ωB97M-V//ωB97X-D3(BJ) run on Cl⁻ formation from gaseous SiFClI2 by electron-induced ion-pair dissociation, leaving SiFI2⁺ (remark: not checked against measurements) finished: thermochemical threshold energy at 0 K = 8.53 eV
r²SCAN ΔSCF on r²SCAN+rVV10 geometries run on bare amorphous InGaZnO4, surface O atom (bonded to Ga, and to C of the adsorbate; level with the adsorbate-free surface's top heavy atom) beside intact adsorbed hexafluoroacetylacetone (enol), coverage 0.86 per nm² (remark: its lab check passed, but had no case like this; one small patch, and a learned potential made the glass; at best metastable, as a reacted form is lower; a bond of the surface opens) finished: core-level O 1s binding energy (from the vacuum level of the adsorbate-free surface, calibrated to one measured line) = 537.73 eV, core-level O 1s binding-energy shift (relative to the substrate's own line) = 1.69 eV, initial-state part of the O 1s shift (relative to the substrate's own line) = 0.71 eV, final-state (screening) part of the O 1s shift (relative to the substrate's own line) = 0.98 eV
r²SCAN-D4//ωB97X-D3(BJ) run on gas-phase ion-pair formation e⁻ + Bi(OMe) → Bi⁺ + OCH3⁻ + e⁻ (remark: not checked against measurements; an atom's spin-orbit lowering may be too small) finished: thermochemical threshold energy at 0 K = 8.18 eV
PBE0-D3(BJ)//ωB97X-D3(BJ) run on the gas-phase dissociative ionization e⁻ + ZnMe(OEt) → ZnMe + OEt⁺ (rearranged) + 2 e⁻ (remark: not checked against measurements) finished: thermochemical threshold energy at 0 K = 9.90 eV
r²SCAN on r²SCAN+rVV10 geometries run on clean α-Al2O3(0001), F atom (in F5Mo; bonded to Mo; one of 2 alike) of the adsorbed product of the step MoF6 → MoF5* + F*, coverage = 0.73/nm2 (remark: the product may have lower forms) finished: Bader charge of F (ground state) = -0.51 e, range of the initial-state F 1s shifts over the like atoms (highest less lowest) = 0.11 eV
transition-state theory with Eckart tunneling on r²SCAN-D4//ωB97X-D3(BJ) run on the gas-phase ligand exchange NbF5 + SiH2Cl2 → NbClF4 + SiH2ClF (remark: not checked against measurements) finished: log10 of the rate constant in cm³ molecule⁻¹ s⁻¹ (100 °C, high-pressure limit) = -20.7, log10 of the rate constant in cm³ molecule⁻¹ s⁻¹ (200 °C, high-pressure limit) = -19.4, log10 of the rate constant in cm³ molecule⁻¹ s⁻¹ (300 °C, high-pressure limit) = -18.5, log10 of the rate constant in cm³ molecule⁻¹ s⁻¹ (400 °C, high-pressure limit) = -17.9
HSE06 ΔSCF on r²SCAN geometries run on a-In–Ga–Zn–O with cation ratio In:Ga:Zn = 1:4:1, Ga atom (neighbours O at 1.83, 1.96, 1.98 and 2.05 Å; H at 1.67 Å; nearest metal Zn at 2.99 Å; 1.67 Å from the defect) at an O vacancy holding one H (charge -1; as H on metal; the missing O was bonded to 3 Ga; nearest metals Ga at 1.8 Å, Ga at 2.0 Å, Ga at 2.3 Å, In at 2.8 Å and Ga at 2.9 Å) (remark: not checked against measurements; a learned potential made the glass; metals trap two of the electrons, and in HSE06 such forms are almost never as stable as charge +1; includes a lasting rearrangement of the glass; without the cell's charged background, about 0.2 eV higher per unit of positive charge) finished: core-level Ga 2p binding-energy shift (relative to its element's mean in the defect-free film) = 0.35 eV
HSE06 run on alpha-quartz SiO2 in P3221, Se on O's site, charge +1, spin 1/2, about C1 symmetry, nucleus: O with 2 Si at 1.62 Å, 3.12 Å from the atom with the most spin finished: net p spin on the atom (in its PAW sphere) = 0.018 electrons
ωB97M-V without VV10//ωB97X-D3(BJ) run on gaseous ScCl2(OiPr), name: dichloro(isopropoxo)scandium finished: dipole moment = 3.69 D
HSE06 on r²SCAN geometries run on aluminum arsenide in F-43m, no. 216, slip by 1/6[11-2] on the (111) plane, glide-set slip (remark: not checked against measurements) finished: unstable stacking fault energy (relaxed only along the normal) = 1358 mJ/m², fault energy after the whole slip (relaxed only along the normal) = 22.7 mJ/m²
ωB97M-V//ωB97X-D3(BJ) run on gas-phase dissociative ionization e⁻ + YHEt2 → YHEt⁺ (rearranged) + C2H5 + 2 e⁻ (remark: not checked against measurements) finished: thermochemical threshold energy at 0 K = 8.36 eV
scalar-relativistic PBE0 run on an isolated pair of neutral Li and As atoms, lowest electronic state found, classical scattering by the repulsive part of the potential, by centre-of-mass energy (remark: not checked against measurements) finished: momentum-transfer cross section (at 100 eV) = 1.69 Å², momentum-transfer cross section (at 300 eV) = 0.872 Å², momentum-transfer cross section (at 1000 eV) = 0.345 Å², momentum-transfer cross section (at 3000 eV) = 0.130 Å²